Simulation summary

MnCoB₂ (I4̄m2, no. 119) was studied in r²SCAN (remark: doubtful: it includes the strain energy of another functional's geometry), where its energy of formation equals -0.4 eV per atom.

SnGePb6 (P-42m) was studied in PET-OMat-S (machine-learned potential), where its energy of formation equals 0.3 eV per atom.